First-principles data

| Crystal | Case | Functional | Remark | Result |
|---|---|---|---|---|
| bond-breaking step CCHCHCO* → CCHCHC* + O* on oxygen-precovered rhodium (111), 6.0 O nm⁻² | 1.01 nm² cell | r2SCAN+rVV10//rev-vdW-DF2 | not checked against measurements; the layer rearranges into a higher form than its reference, and a lower one may exist; the slab's lower magnetic state isn't used | reaction energy (each species adsorbed separately) 0.21 eV |
| the reaction CCOH* → CCO* + H* on Ru(0001) | - | r2SCAN+rVV10//rev-vdW-DF2 | not checked against measurements | reaction energy (each species adsorbed separately) -0.63 eV |
| OH-terminated amorphous SiO2 (4.1 OH nm⁻²) | reaction O-H* + benzaldehyde → O-(benzaldehyde·H)*, 1.45 nm² cell | HSE06-D3(BJ)//r2SCAN+rVV10 | not checked against measurements; one patch of a glass that a learned potential made; the slab has a lower form | reaction energy (from the separated reactants to the adsorbed products, with the surface annealed) -1.09 eV |
| the reaction SiH3SiH2* → SiH3* + SiH2* on Mo(110) | - | optB88-vdW//rev-vdW-DF2 | not checked against measurements | reaction energy (each species adsorbed separately) -1.53 eV |
| amorphous Si3N4 with 4.3 NH2 and 4.3 NH per nm² | reaction N-H* + Hf(NMe2)4 → N-Hf(NMe2)3* + HNMe2 (Hf(NMe2)4 = tetrakis(dimethylamido)hafnium), 1.16 nm² cell | rev-vdW-DF2//r2SCAN+rVV10 | not checked against measurements; includes a surface proton's move; its edge-sharing tetrahedra may be unusually reactive; one patch of a glass that a learned potential made; the slab has a lower form | reaction energy (from the separated reactants to the adsorbed products) -0.72 eV; reaction energy (from the separated reactants to the separated products) -0.21 eV; reaction energy (from the separated reactants to the separated products, with the surface annealed) -0.92 eV; desorption energy of the gaseous product 0.51 eV |
| hydroxylated monoclinic ZrO2(-111) with 4.5 bridging OH nm⁻² | reaction O-[C3H9Si]* + Zr(NMe2)4 → O-Zr(NMe2)3* + [C3H9Si]NMe2 (Zr(NMe2)4 = tetrakis(dimethylamido)zirconium) at a full inhibitor layer of (dimethylamino)trimethylsilane (bound by SiMe3(NMe2) + H* → SiC3H9* + C2H7N; 3.0 per nm²), less one molecule per cell,, 1.33 nm² cell | rev-vdW-DF2//r2SCAN+rVV10 | not checked against measurements | reaction energy (from the separated reactants to the adsorbed products) 0.10 eV; reaction energy (from the separated reactants to the separated products) -0.29 eV |
| reaction Sc(cyclo[CCHCHCHCH])CpCl* → ScCpCl* + cyclo[CCHCHCHCH]* on Al/Sc-terminated Al3Sc(111) | - | rev-vdW-DF2 | this method puts whole depositions too far uphill | reaction energy (each species adsorbed separately) 0.24 eV |
| clean Co(0001) | reaction [C6H17N2Si]* + Ru(EtCp)2 → EtCp* + [C6H17N2Si]Ru(EtCp)* (Ru(EtCp)2 = bis(ethylcyclopentadienyl)ruthenium) at a full inhibitor layer of bis(dimethylamino)dimethylsilane (bound by SiMe2(NMe2)2 → SiC6H17N2* + ½ H2; 0.7 per nm²), 1.47 nm² cell | optB88-vdW//r2SCAN+rVV10 | not checked against measurements | reaction energy (from the separated reactants to the adsorbed products) -0.04 eV |
| the reaction Me-amd* + HCOOH* → HMe-amd* + HCOO* on Cu(111) | HMe-amd: N,N'-dimethylacetamidine, Me-amd: N,N'-dimethylacetamidinate | rev-vdW-DF2 | not checked against measurements | reaction energy (each species adsorbed separately) -0.39 eV |
| hydroxylated m-HfO2(001) (7.6 bridging OH nm⁻²) | etch step HBr(g) → Br (on 1 Hf) + H (on 1 O) (HBr splitting its H-Br bond, starting over Hf and O), 1.06 nm² cell | RPBE//r2SCAN+rVV10 | not checked against measurements | reaction energy (from the separated reactants to the product) -0.74 eV |
| amorphous MoO3 with 4.1 × 10¹⁴ OH/cm² (model of Mo native oxide) | reaction [C6H6N]* + HfCl4 → Cl* + [C6H6N]HfCl3 at a full inhibitor layer of aniline (bound by aniline + OH* → C6H6N* + H2O; 2.7 per nm²), less one molecule per cell,, 1.46 nm² cell | optB88-vdW//r2SCAN+rVV10 | not checked against measurements; a structure isn't fully relaxed; one patch of a glass that a learned potential made | reaction energy (from the separated reactants to the separated products) 1.11 eV |
| the reaction Al(EtCp)I2* → AlI2* + (EtCp)* on Al/Co-terminated CoAl(110) | - | optB88-vdW//rev-vdW-DF2 | this method puts whole depositions too far uphill; a bond is so stretched that an adsorbate may be little more than its pieces | reaction energy (each species adsorbed separately) 0.12 eV |
| the reaction Ir(cyclo[CCH2CH2CHCHCH2CH2CH])(EtCp)* → Ir(EtCp)* + cyclo[CCH2CH2CHCHCH2CH2CH]* on Ir(211) | - | r2SCAN+rVV10//rev-vdW-DF2 | this method puts whole depositions too far uphill | reaction energy (each species adsorbed separately) -0.54 eV |
| elementary step acac* + H2O* -> Hacac* + OH* on the Ni(111) surface | Hacac: acetylacetone (enol), acac: acetylacetonate | rev-vdW-DF2 | not checked against measurements | reaction energy (each species adsorbed separately) 0.00 eV |
| the reaction RuCp2* → Ru(cyclo[CCHCHCHCH])(Cp)* + H* on Al-terminated RuAl(100) | - | r2SCAN+rVV10//rev-vdW-DF2 | this method puts whole depositions too far uphill | reaction energy (each species adsorbed separately) -1.16 eV |
| bare W(110) | reaction AlMe2(OiPr) → AlC4H10O* + CH3* (AlMe2(OiPr) = isopropoxodimethylaluminium) at a full inhibitor layer of acetylacetone (enol) (bound by Hacac → C5H7O2* + ½ H2; 2.7 per nm²), less one molecule per cell,, 1.48 nm² cell | rev-vdW-DF2//r2SCAN+rVV10 | not checked against measurements | reaction energy (from the separated reactants to the adsorbed products) -2.50 eV |
| reaction O2* → 2 O* on Si-terminated hexagonal MoSi2(10-11) | - | RPBE//rev-vdW-DF2 | not checked against measurements | reaction energy (each species adsorbed separately) -3.90 eV |
| Si(100)(2×1)-Cl, one Cl atop each dimer atom | etch step (*Ge)SiCl3 + Cl2(g) → *GeCl + SiCl4(g) (Cl2 breaking the last Si-Ge back bond; once the site has reacted with 2 Cl2; Ge in place of three of the site's Si neighbours), 1.18 nm² cell | HSE06-D3(BJ)//r2SCAN+rVV10 | not checked against measurements; includes the strain of a crowded layer | reaction energy (from the separated reactants to the separated products) -3.75 eV |
| otherwise H-covered 4H-SiC(000-1) with bilayer steps | reaction CH3* + H* → CH2* + H2(g) (elimination from an adsorbed fragment; the group's H leaves with the other site's H, and its C atom bonds to that site) at two neighbouring atoms of a step's edge (Si-CH3 and Si-H), 2.62 nm² cell | HSE06-D3(BJ)//r2SCAN+rVV10 | not checked against measurements | reaction energy (to the separated products) 2.82 eV; reaction energy (to the adsorbed products, before desorption) 2.75 eV; desorption energy of the gaseous product 0.07 eV |
| the reaction CH3* → CH2* + H* on Si-terminated C49-TiSi2(021) (axes a < c < b) | - | rev-vdW-DF2 | not checked against measurements | reaction energy (each species adsorbed separately) 0.42 eV |
| vitreous Al2O3 | reaction Al-O + HCl → Al-Cl + H-O of one molecule with one Al-O bond, at one 1.83 Å bond picked as typical, with the attacked Al bonded to 5 O, and the leaving O to 3 Al at angles of 98° and 107° to the bond | r2SCAN+rVV10 | this method missed its lab check on reaction energies; a learned potential made the glass; other bonds change too; the search is unsure in glasses with a metal; the molecule falls apart with no barrier; the attacked bond doesn't fully break | reaction energy (from the free gas and the empty glass, negative if favourable) 3.58 eV |
| amorphous silicon nitride with 20 at.% incorporated H (SiN:H, simulated as Si44N62H26) | reaction Si-N + H2S → Si-SH + H-N of one molecule with one Si-N bond, at one 1.75 Å bond picked as typical, with the attacked Si bonded to 4 N, and the leaving N to 3 Si at angles of 112° and 124° to the bond | r2SCAN on r2SCAN+rVV10 geometries | the same calculation in r2SCAN+rVV10 missed its lab check on reaction energies; the glass is a bond-switching model; other bonds change too; the attacked bond doesn't fully break | reaction energy (from the free gas and the empty glass, negative if favourable) 5.80 eV |
| adsorbed-state conversion of Ti(NH2)I into Ti(HI)(NH) on (100)-oriented TiN with nitrogen/titanium surface termination | - | optB88-vdW//rev-vdW-DF2 | this method puts whole depositions too far uphill | reaction energy (each species adsorbed separately) 2.67 eV |